{"formula": "rubidium aluminum sulfate", "sg": "P-3m1", "case": "hole-type charge carriers", "xc": "HSE06+SOC", "maximum power factor per unit relaxation time (PF/τ) at room temperature [×10¹⁰ W/(m K² s)]": 33, "maximum power factor per unit relaxation time (PF/τ) at 600 K [×10¹⁰ W/(m K² s)]": 41, "maximum power factor per unit relaxation time (PF/τ) at 900 K [×10¹⁰ W/(m K² s)]": 40}
{"formula": "La2IrAu3Ge4", "sg": "P4mm", "xc": "DFT (r2SCAN)", "RMS Fermi speed [×10⁶ m/s]": 0.69, "ω_log [meV]": 9.8, "α²F(ω)/ω-weighted RMS phonon energy [meV]": 13, "product λ⟨ω²⟩ of electron-phonon coupling strength and mean-square phonon energy [meV²]": 83, "phonon energy at which the cumulative electron-phonon coupling λ(ω) reaches half its total [meV]": 9.5, "energy of the highest-frequency phonon mode [meV]": 30}